Crystal & Symmetry & Case & Functional & Remark & Greatest distance moved by any host atom [angstrom] \\
\hline
LaIrRhSnP & P4/nmm & neutral Sn-on-Rh antisite, 30-atom cell & DFT (r2SCAN) & - & 0.294 \\
PbPoMnO6 & P312, #149 & neutral O self-interstitial, 27-atom cell & DFT (r2SCAN) & - & 0.114 \\
TaW3Se5Te3 & P3m1 & neutral Se interstitial, 48-atom cell & r2SCAN+rVV10 & - & 0.524 \\
SrRh6SbAs3 & P-6m2, #187 & neutral Sr self-interstitial, 33-atom cell & DFT (r2SCAN) & - & 1.239 \\
RbHgBiBr6 & P312, #149 & neutral Ar in an interstitial position, 27-atom cell & DFT (PBEsol) & - & 0.953 \\
HfRe3S4Te4 & R3m, #160 & neutral Hf self-interstitial, 24-atom cell & DFT (r2SCAN) & - & 0.116 \\
Hf6TiN7 & R-3 & neutral N interstitial, 28-atom cell & DFT (r2SCAN) & - & 0.607 \\
Na2HgBr4 & Cmmm, #65 & neutral Hg self-interstitial, 28-atom cell & DFT (r2SCAN) & - & 0.129 \\
CdHg2S2Se & C2, #5 & neutral Hg self-interstitial, 24-atom cell & r2SCAN+D3(BJ) & - & 1.397 \\
In3Al4N7 & Imm2, #44 & neutral Al self-interstitial, 28-atom cell & DFT (r2SCAN) & - & 1.017 \\
Ag4CuIn & Cm, #8 & neutral H in an interstitial position, 36-atom cell & DFT (r2SCAN) & - & 0.167 \\
CsKZnSn & P21/m & neutral Sn interstitial, 32-atom cell & DFT (r2SCAN) & - & 1.247 \\
low cristobalite (SiO2) & - & neutral Si self-interstitial, 24-atom cell & DFT (r2SCAN) & - & 0.914 \\
H2MnAsO5 & C2/c & neutral Li interstitial, 36-atom cell & DFT (PBEsol) & not the ground state & 0.228 \\
CsScUSe5 & Cmcm, #63 & neutral vacancy on the Se sublattice (5-fold site), 32-atom cell & DFT (PBEsol) & - & 1.143 \\
Hf6IrSb2 & P31m, #157 & neutral Ir antisite on the Hf site (14-fold site), 27-atom cell & DFT (r2SCAN) & - & 0.212 \\